At the r2SCAN+rVV10 level, a single Co adatom on Cu(111) with Zn in a quarter of its top layer (remark: the added element's arrangement is assumed) shows a shortest distance to an Cu atom at the transition state of the lowest-barrier hop of 2.29 Å, a height above the topmost atom of the clean surface at the saddle point of the lowest-barrier hop of 1.71 Å, a Bader charge at the saddle point of the lowest-barrier hop of 0.18 e and an abs(m_s) of the adatom from Hirshfeld partitioning, saddle point of the lowest-barrier hop of 2.13 μ_B.